HfSSe, nanosheet, under an in-plane biaxial strain of +1%
functional: DFT (r2SCAN)
E_strain: 2.208 meV/atom
average in-plane stress (tensile positive): 0.945 N/m

SrSnO₂ (P4mm, No. 99)
functional: DFT-PBEsol
computed smallest direct gap: 1.280 eV

L12 Fe₃Pd (Pm3̄m, No. 221)
functional: MACE-MPA-0 (machine-learned potential)
B0: 139 GPa

Ba2TiOF6 (Cc), +3% uniaxial strain along [010]
functional: DFT-PBEsol
remark: doubtful
me*: 3.71 m_0